Within HSE06, FeIrO4 (No. 109) is found to have a formation energy from the elements of -0.96 eV per atom.
Hf4Se5S3 (Pm) was studied in optB86b-vdW (remark: doubtful: it includes the strain energy of another functional's geometry), where its formation energy from the elements equals -1.49 eV per atom.
Within rev-vdW-DF2, HfTiSnS6 (No. 156) is found to have a formation energy from the elements of -1.21 eV per atom.
Zr3SiN (No. 63) was studied in r2SCAN, where its formation energy from the elements equals -1.31 eV per atom.
K2AcBiSe4 (No. 10) was studied in r2SCAN, where its formation energy from the elements equals -1.50 eV per atom.
Within MACE-MPA-0 (machine-learned potential), Al2CuAgO4 (No. 187) is found to have a formation energy from the elements of -2.15 eV per atom.
Sr3ScPt4 (No. 123) was studied in HSE06, where its formation energy from the elements equals -0.89 eV per atom.
TaWSi (No. 189) was studied in PET-OMat-S (machine-learned potential), where its formation energy from the elements equals -0.40 eV per atom.
Within vdW-DF2, HfNi4Zn2Ge (No. 123) is found to have a formation energy from the elements of -0.22 eV per atom.
Within PET-OMat-S (machine-learned potential), Cd7Al (No. 225) is found to have a formation energy from the elements of 0.06 eV per atom.
Ta5VRhNi (No. 25) was studied in HSE06, where its formation energy from the elements equals -0.22 eV per atom.
Li2MgCdN2 (R3m) was studied in PET-OMat-S (machine-learned potential), where its formation energy from the elements equals -0.34 eV per atom.
Li3Y3Pd2PtSi3 (Cm) (Cm order) was studied in PET-OMAD-S (machine-learned potential), where its formation energy from the elements equals -0.75 eV per atom.
Within LDA, Nb3Ge2 (P4/mbm) (remark: doubtful: it includes the strain energy of another functional's geometry) is found to have a formation energy from the elements of -0.49 eV per atom.
Within AM05, CsRbLiSb (No. 11) is found to have a formation energy from the elements of -0.55 eV per atom.
Ca2ScTaO6 (No. 123) was studied in PBEsol, where its formation energy from the elements equals -3.15 eV per atom.